We ran DFT (r2SCAN) on ScHf2Cu9 (C2/m) and found that its density of states within about 0.4 eV of the Fermi level is 0.748 states/eV per atom. When the La2Pt3PdSn2 (11-20) surface (P3m1) (4.6 Å film) is calculated with DFT-PBEsol, the work function is 3.36 eV. We ran hybrid DFT (HSE06) on a calcium dopant on a titanium site in ordered Zr0.5Ti0.5Te2 (P2/m) (1 in 4) (remark: doubtful: it includes the strain energy of another functional's geometry) and found that its substitution energy is 0.02 eV. We ran hybrid DFT (HSE06) on a neutral yttrium monovacancy (13-fold site) in Y5Ru4Ga (P4/mmm) (40-atom cell, from the pure elements) (remark: doubtful: it includes the strain energy of another functional's geometry) and found that its defect formation energy is 3.65 eV. We ran r²SCAN+SOC on an antimony dopant on a germanium site (site 4 of 6) in ordered Ge0.75Si0.25 (P2_1/m) (1 in 24) and found that its calculated widest gap near the Fermi level is 0.256 eV and its calculated gap between filled and empty levels is 0.000 eV. When the U2Ir2In (100) surface (P4/mbm) (11.4 Å film) is calculated with DFT-PBEsol, the net moment is 0.60 μB/atom. We ran HISS on a slab cut parallel to the (010) plane of Co5Pt6Cu (about 11 Å thick ({110} on the underlying tetragonal axes), with Ni for the outermost Co) (remark: doubtful: the run may have ended in a false, metastable or unconverged electronic or spin state) and found that its work function is 5.20 eV. We ran PBEsol+D3(BJ) on the neutral fluorine interstitial in Cs2MgCdP2 (P-4m2) (24-atom cell, from the pure elements) (remark: doubtful: it includes the strain energy of another functional's geometry) and found that its defect formation energy is -3.72 eV. We ran hybrid DFT (HSE06) on Fe substituting for Sc in thortveitite (Sc2Si2O7) (C2/m) (1 in 8) and found that its calculated widest gap near the Fermi level is 4.198 eV, its calculated gap between filled and empty levels is 4.198 eV, its net spin moment of the cell is 5 μB and its largest spin moment on one atom is 4.229 μB. As measured, bulk AlPO4 (phase not stated) has an optical gap of 8.1 eV. We ran LAK on the (110) surface of low-cristobalite AlPO4 (C2221) (5.1 Å film) and found that its calculated band gap is 6.55 eV. We ran HISS on the CaPtGa (11-20) surface (P-6m2) (4.3 Å film) and found that its calculated band gap is 0.00 eV. When Ta2W5 (R-3m) is calculated with hybrid DFT (HSE06) (remark: doubtful: it includes the strain energy of another functional's geometry), the energy of formation is -0.11 eV/atom. When MgTaIr2 (P4/mmm) is calculated with DFT (LDA), the density of states within about 0.2 eV of the Fermi level is 0.584 states/eV per atom and the mean Fermi velocity is 5.593 10⁵ m/s. We ran DFT-PBEsol on a chlorine dopant on a sulfur site (next to 3 Cd and 1 Mg) in MgCdSSe (Pm) (1 in 8) and found that its substitution energy is 0.75 eV. We ran HSE06+D3 on Hf3ZrS8 (R-3m) and found that its calculated smallest direct gap is 1.803 eV. We ran DFT (r2SCAN) on the NbCuTe2 (001) surface (P2_1/m) (20.6 Å film) and found that its work function is 4.21 eV.